Simulation summary

Task: estimate the r²SCAN-D4//ωB97X-D3(BJ) result for the EI fragmentation RuH(CO) + e⁻ → [CO]⁺ + RuH + 2e⁻ (gas phase) (remark: not checked against measurements).
Answer: thermodynamic threshold energy at 0 K 16.39 eV